{"formula": "Rb2Li4Gd4S9", "sg": "#12", "xc": "hybrid DFT (HSE06)", "calculated E_gap [eV]": 2.88}
{"formula": "Nb3TeICl6", "sg": "P3m1", "xc": "hybrid DFT (HSE06)", "calculated E_gap [eV]": 1.57}
{"formula": "Sr4CoNbO8", "sg": "#65", "xc": "r2SCAN+U", "calculated E_gap [eV]": 2.32}
{"formula": "ordered Cd0.5Zn0.5S", "sg": "#33", "xc": "hybrid DFT (HSE06)", "calculated E_gap [eV]": 2.69}
{"formula": "Zr5S8", "sg": "C2/m", "xc": "hybrid DFT (HSE06)", "calculated E_gap [eV]": 0.00}
{"formula": "LiCaPuO5", "sg": "#15", "xc": "hybrid DFT (HSE06)", "calculated E_gap [eV]": 3.08}
{"formula": "BaSbCl", "sg": "#11", "xc": "hybrid DFT (HSE06)", "calculated E_gap [eV]": 0.00}
{"formula": "BaNd2PtO5", "sg": "#127", "xc": "hybrid DFT (HSE06)", "remark": "4f levels left out", "calculated E_gap [eV]": 3.77}